First-principles data

With r2SCAN+rVV10, we obtain for Mo<sub>2</sub>WO<sub>7</sub> in P2<sub>1</sub>, monoclinic a calculated band gap of 0.00 eV.
Calculations on Ir<sub>3</sub>MnBa<sub>3</sub>O<sub>14</sub> in Cm, monoclinic with HSE06 yield a calculated band gap of 0.00 eV.
With HSE06, we obtain for TiZr<sub>2</sub>O<sub>6</sub> in Fddd, orthorhombic a calculated band gap of 4.49 eV.
With r2SCAN, we obtain for Si<sub>10</sub>B<sub>11</sub> in P-1, triclinic (spin-restricted) a calculated band gap of 0.00 eV.
With r2SCAN+rVV10, we obtain for Ag<sub>5</sub>Sb in P-62c, hexagonal (spin-restricted) a calculated band gap of 0.00 eV.
Calculations on Ga<sub>5</sub>ScAs in Cm, monoclinic with r2SCAN yield a calculated band gap of 0.00 eV.
With HSE06, we obtain for CuCs<sub>5</sub>Ge<sub>2</sub>S<sub>8</sub> in Immm, orthorhombic a calculated band gap of 1.39 eV.
Calculations on Ni3GeS5 in Cmcm with r2SCAN+rVV10 yield a calculated band gap of 0.00 eV.
Calculations on K8Pb2O7(O2) in P1 with GW (G0W0@HSE06) yield a calculated band gap of 4.26 eV.
With r2SCAN, we obtain for GdAsO3 in Cm a calculated band gap of 3.33 eV.
Experiment gives Sc2O3 (cubic, Ia-3) a band gap of 6.0 eV. Calculations on Sc<sub>2</sub>O<sub>3</sub> in R-3c, rhombohedral with r2SCAN+rVV10 yield a calculated band gap of 4.76 eV.
Calculations on NiRh2Sb3 in Pnma with r2SCAN+rVV10 yield a calculated band gap of 0.00 eV.
With HSE06, we obtain for Li<sub>5</sub>AsO in C2/m, monoclinic a calculated band gap of 2.09 eV.
With HSE06, we obtain for NiTiB6N6F6 in P312 a calculated band gap of 1.69 eV.
Calculations on HgAs<sub>2</sub>S<sub>4</sub> in P1, triclinic with HSE06 yield a calculated band gap of 1.58 eV.
With r2SCAN+U+rVV10, we obtain for hexagonal InFeO<sub>3</sub> in P6<sub>3</sub>/mmc, hexagonal a calculated band gap of 2.02 eV.
With r2SCAN+rVV10, we obtain for W<sub>2</sub>Ni<sub>2</sub>Cu<sub>3</sub>S<sub>11</sub> in P3, trigonal a calculated band gap of 0.00 eV.
Calculations on Ba<sub>2</sub>Cs<sub>2</sub>Te<sub>3</sub> in I4/mmm, tetragonal with HSE06 yield a calculated band gap of 1.88 eV.
With r2SCAN+U, we obtain for Cr2SiO4 in I-42m a calculated band gap of 2.39 eV.
With r2SCAN, we obtain for Be2TiO4 in C2/c a calculated band gap of 3.09 eV.
With HSE06, we obtain for RuGdLa<sub>3</sub>I<sub>5</sub> in P1, triclinic a calculated band gap of 0.41 eV.
With r2SCAN+rVV10, we obtain for Mg<sub>5</sub>Se<sub>3</sub>S<sub>2</sub> in Immm, orthorhombic a calculated band gap of 2.52 eV.
Calculations on Sr<sub>2</sub>AlGeRu<sub>2</sub>O<sub>10</sub> in Pc, monoclinic with r2SCAN+U yield a calculated band gap of 0.92 eV.
Calculations on HgCuAgSiS<sub>4</sub> in I-4, tetragonal with HSE06 yield a calculated band gap of 1.46 eV.